{"compound": "gas-phase reaction Zn(NH2)(NMe2) → Zn(NMe2) + NH2", "method": "a collision-limit estimate on ωB97M(2)//PBE0-D3(BJ)", "remark": "not checked against measurements", "upper limit of log10 k∞ (k∞ in s⁻¹) at 200 °C": -21.9, "upper limit of log10 k∞ (k∞ in s⁻¹) at 300 °C": -14.9, "upper limit of log10 k∞ (k∞ in s⁻¹) at 400 °C": -10.0}
{"compound": "the gas-phase reaction Hf(OMe)4(NH3) → Hf(OMe)4 + NH3", "method": "a collision-limit estimate on ωB97M-V//PBE0-D3(BJ)", "remark": "not checked against measurements", "upper limit of log10 k∞ (k∞ in s⁻¹) at 200 °C": 9.9, "upper limit of log10 k∞ (k∞ in s⁻¹) at 300 °C": 10.9, "upper limit of log10 k∞ (k∞ in s⁻¹) at 400 °C": 11.7}
{"compound": "gas-phase reaction GeMe2(OH)2 → GeMe2(OH) + OH", "method": "a collision-limit estimate on r2SCAN-D4//PBE0-D3(BJ)", "remark": "not checked against measurements", "upper limit of log10 k∞ (k∞ in s⁻¹) at 200 °C": -29.2, "upper limit of log10 k∞ (k∞ in s⁻¹) at 300 °C": -20.9, "upper limit of log10 k∞ (k∞ in s⁻¹) at 400 °C": -15.1}
{"compound": "gas-phase reaction [Y(vinyl)3]2 → 2 Y(vinyl)3", "method": "a collision-limit estimate on ωB97M-V//PBE0-D3(BJ)", "remark": "not checked against measurements", "upper limit of log10 k∞ (k∞ in s⁻¹) at 200 °C": -2.1, "upper limit of log10 k∞ (k∞ in s⁻¹) at 300 °C": 1.7, "upper limit of log10 k∞ (k∞ in s⁻¹) at 400 °C": 4.3}
{"compound": "gas-phase reaction Ti(C5Me5)H3 → Ti(C5Me5)H2 + H", "method": "a collision-limit estimate on PBE0-D3(BJ)", "remark": "not checked against measurements; a structure keeps a stray imaginary mode", "upper limit of log10 k∞ (k∞ in s⁻¹) at 200 °C": -7.0, "upper limit of log10 k∞ (k∞ in s⁻¹) at 300 °C": -2.5, "upper limit of log10 k∞ (k∞ in s⁻¹) at 400 °C": 0.6}
{"compound": "gas-phase reaction ScCl2(NH2) → ScCl2 + NH2", "method": "a collision-limit estimate on PBE0-D3(BJ)", "remark": "not checked against measurements", "upper limit of log10 k∞ (k∞ in s⁻¹) at 200 °C": -27.7, "upper limit of log10 k∞ (k∞ in s⁻¹) at 300 °C": -19.7, "upper limit of log10 k∞ (k∞ in s⁻¹) at 400 °C": -14.2}
{"compound": "gas-phase reaction GeF4 → GeF3 + F", "method": "a collision-limit estimate on ωB97M-V//PBE0-D3(BJ)", "remark": "not checked against measurements", "upper limit of log10 k∞ (k∞ in s⁻¹) at 200 °C": -37.9, "upper limit of log10 k∞ (k∞ in s⁻¹) at 300 °C": -28.2, "upper limit of log10 k∞ (k∞ in s⁻¹) at 400 °C": -21.3}
{"compound": "gas-phase reaction [Mg(CF3)2]2 → 2 Mg(CF3)2", "method": "a collision-limit estimate on PBE0-D3(BJ)", "remark": "not checked against measurements; a species has a lower, rearranged form", "upper limit of log10 k∞ (k∞ in s⁻¹) at 200 °C": 0.0, "upper limit of log10 k∞ (k∞ in s⁻¹) at 300 °C": 3.3, "upper limit of log10 k∞ (k∞ in s⁻¹) at 400 °C": 5.6}
{"compound": "gas-phase reaction In(CF3)Cl2 → InCl2 + CF3", "method": "a collision-limit estimate on ωB97M-V//PBE0-D3(BJ)", "remark": "not checked against measurements", "upper limit of log10 k∞ (k∞ in s⁻¹) at 200 °C": -7.8, "upper limit of log10 k∞ (k∞ in s⁻¹) at 300 °C": -3.3, "upper limit of log10 k∞ (k∞ in s⁻¹) at 400 °C": -0.1}
{"compound": "gas-phase reaction [Ga(NH2)3]2 → 2 Ga(NH2)3", "method": "a collision-limit estimate on ωB97M(2)//PBE0-D3(BJ)", "remark": "not checked against measurements", "upper limit of log10 k∞ (k∞ in s⁻¹) at 200 °C": 0.8, "upper limit of log10 k∞ (k∞ in s⁻¹) at 300 °C": 4.0, "upper limit of log10 k∞ (k∞ in s⁻¹) at 400 °C": 6.2}
{"compound": "gas-phase reaction NbI3 → NbI2 + I", "method": "a collision-limit estimate on r2SCAN-D4//PBE0-D3(BJ)", "remark": "not checked against measurements", "upper limit of log10 k∞ (k∞ in s⁻¹) at 200 °C": -15.8, "upper limit of log10 k∞ (k∞ in s⁻¹) at 300 °C": -10.2, "upper limit of log10 k∞ (k∞ in s⁻¹) at 400 °C": -6.3}
{"compound": "gas-phase reaction PdMe2(tmeda) → PdMe2 + tmeda", "system": "tmeda: tetramethylethylenediamine", "method": "a collision-limit estimate on CCSD(T)//PBE0-D3(BJ)", "remark": "not checked against measurements", "upper limit of log10 k∞ (k∞ in s⁻¹) at 200 °C": -1.1, "upper limit of log10 k∞ (k∞ in s⁻¹) at 300 °C": 2.6, "upper limit of log10 k∞ (k∞ in s⁻¹) at 400 °C": 5.1}
{"compound": "the gas-phase reaction RuCp(dmpd) → Ru(dmpd) + Cp", "system": "dmpd: 2,4-dimethylpentadienyl", "method": "a collision-limit estimate on CCSD(T)//PBE0-D3(BJ)", "remark": "not checked against measurements", "upper limit of log10 k∞ (k∞ in s⁻¹) at 200 °C": -39.6, "upper limit of log10 k∞ (k∞ in s⁻¹) at 300 °C": -28.9, "upper limit of log10 k∞ (k∞ in s⁻¹) at 400 °C": -21.5}
{"compound": "gas-phase reaction GeCl2(NMe2)2 → GeCl(NMe2)2 + Cl", "method": "a collision-limit estimate on CCSD(T)//PBE0-D3(BJ)", "remark": "not checked against measurements", "upper limit of log10 k∞ (k∞ in s⁻¹) at 200 °C": -26.3, "upper limit of log10 k∞ (k∞ in s⁻¹) at 300 °C": -18.6, "upper limit of log10 k∞ (k∞ in s⁻¹) at 400 °C": -13.2}
{"compound": "gas-phase reaction SiH3(OMe) → SiH2(OMe) + H", "method": "a collision-limit estimate on r2SCAN-D4//PBE0-D3(BJ)", "remark": "not checked against measurements", "upper limit of log10 k∞ (k∞ in s⁻¹) at 200 °C": -23.5, "upper limit of log10 k∞ (k∞ in s⁻¹) at 300 °C": -16.4, "upper limit of log10 k∞ (k∞ in s⁻¹) at 400 °C": -11.4}
{"compound": "gas-phase reaction BHI2 → BHI + I", "method": "a collision-limit estimate on PBE0-D3(BJ)", "remark": "not checked against measurements", "upper limit of log10 k∞ (k∞ in s⁻¹) at 200 °C": -20.9, "upper limit of log10 k∞ (k∞ in s⁻¹) at 300 °C": -14.3, "upper limit of log10 k∞ (k∞ in s⁻¹) at 400 °C": -9.8}
{"compound": "the gas-phase reaction AlCl3(C2H4) → AlCl3 + C2H4", "method": "a collision-limit estimate on r2SCAN-D4//PBE0-D3(BJ)", "remark": "not checked against measurements", "upper limit of log10 k∞ (k∞ in s⁻¹) at 200 °C": 10.7, "upper limit of log10 k∞ (k∞ in s⁻¹) at 300 °C": 11.7, "upper limit of log10 k∞ (k∞ in s⁻¹) at 400 °C": 12.5}
{"compound": "gas-phase reaction BCl2(OMe) → BCl(OMe) + Cl", "method": "a collision-limit estimate on ωB97M-V//PBE0-D3(BJ)", "remark": "not checked against measurements", "upper limit of log10 k∞ (k∞ in s⁻¹) at 200 °C": -39.2, "upper limit of log10 k∞ (k∞ in s⁻¹) at 300 °C": -29.4, "upper limit of log10 k∞ (k∞ in s⁻¹) at 400 °C": -22.5}
{"compound": "gas-phase reaction [AlCl2(NH2)]2 → 2 AlCl2(NH2)", "method": "a collision-limit estimate on ωB97M(2)//PBE0-D3(BJ)", "remark": "not checked against measurements", "upper limit of log10 k∞ (k∞ in s⁻¹) at 200 °C": -10.0, "upper limit of log10 k∞ (k∞ in s⁻¹) at 300 °C": -4.6, "upper limit of log10 k∞ (k∞ in s⁻¹) at 400 °C": -0.8}
{"compound": "gas-phase reaction TeCl → Te + Cl", "method": "a collision-limit estimate on ωB97M-V//PBE0-D3(BJ)", "remark": "not checked against measurements; spin-orbit coupling is treated only roughly", "upper limit of log10 k∞ (k∞ in s⁻¹) at 200 °C": -14.1, "upper limit of log10 k∞ (k∞ in s⁻¹) at 300 °C": -9.1, "upper limit of log10 k∞ (k∞ in s⁻¹) at 400 °C": -5.5}
{"compound": "gas-phase reaction Hf(vinyl)Cl3 → HfCl3 + vinyl", "method": "a collision-limit estimate on PBE0-D3(BJ)", "remark": "not checked against measurements", "upper limit of log10 k∞ (k∞ in s⁻¹) at 200 °C": -19.9, "upper limit of log10 k∞ (k∞ in s⁻¹) at 300 °C": -13.2, "upper limit of log10 k∞ (k∞ in s⁻¹) at 400 °C": -8.5}
{"compound": "gas-phase reaction GeBr → Ge + Br", "method": "a collision-limit estimate on CCSD(T)//PBE0-D3(BJ)", "remark": "not checked against measurements", "upper limit of log10 k∞ (k∞ in s⁻¹) at 200 °C": -21.7, "upper limit of log10 k∞ (k∞ in s⁻¹) at 300 °C": -15.4, "upper limit of log10 k∞ (k∞ in s⁻¹) at 400 °C": -11.0}
{"compound": "gas-phase reaction TeMe(NEt2) → TeMe + NEt2", "method": "a collision-limit estimate on CCSD(T)//PBE0-D3(BJ)", "remark": "not checked against measurements; spin-orbit coupling is treated only roughly", "upper limit of log10 k∞ (k∞ in s⁻¹) at 200 °C": -0.1, "upper limit of log10 k∞ (k∞ in s⁻¹) at 300 °C": 3.2, "upper limit of log10 k∞ (k∞ in s⁻¹) at 400 °C": 5.5}
{"compound": "the gas-phase reaction MnCp(CO)2(NH3) → MnCp(CO)2 + NH3", "method": "a collision-limit estimate on CCSD(T)//PBE0-D3(BJ)", "remark": "not checked against measurements; a ground state's spin is unsure; a large T1 diagnostic", "upper limit of log10 k∞ (k∞ in s⁻¹) at 200 °C": 4.5, "upper limit of log10 k∞ (k∞ in s⁻¹) at 300 °C": 7.0, "upper limit of log10 k∞ (k∞ in s⁻¹) at 400 °C": 8.7}